DFT results

Q: What does BLYP give for LiMnPO4 [Cmcm] (remark: not the ground state)?
A: The calculated width of the largest electronic gap close to EF is 0.950 eV and the calculated energy gap between occupied and unoccupied states is 0.950 eV.

Q: What does DFT (LDA) give for the V_Sn^0 defect in Ga2SnSr5 [Fmmm, orthorhombic] (32-atom supercell)?
A: The electronic DOS in a window of about ±0.4 eV centered on the Fermi energy is 0.903 states/eV per atom.

Task: estimate the DFT-PBEsol result for Rh3PtAl4 [P4/mmm].
Answer: bulk elastic modulus 209 GPa

Task: estimate the HSE12s result for Hf2Ta3V2C7 [R3m].
Answer: electronic DOS in a window of about ±0.4 eV centered on the Fermi energy 0.257 states/eV per atom

Q: What does DFT (LDA) give for the (110) surface of Ca2Zn3Ge [Pmc21] (7.6 Å film)?
A: The WF is 3.69 eV.

Q: What does SevenNet-0 (machine-learned potential) give for the V_Sn^0 defect (site 7 of 7) in Ge4SiSn7 [P3m1, trigonal] (36-atom supercell, elemental reference states)?
A: The energy of formation is 1.38 eV.

Task: estimate the DFT-PBEsol result for a (001)-oriented film of Ga2LaPt (film thickness ~9 Å, plane indexed on the ordered lattice, Sn replacing the outermost Ga atoms).
Answer: WF 4.26 eV

Task: estimate the r²SCAN+rVV10 result for Ru substituting for Fe (next to 5 Co and 3 Fe) in Fe5Co3 [R-3m] (1 in 20) (remark: doubtful: it includes the strain energy of another functional's geometry).
Answer: substitution energy 0.63 eV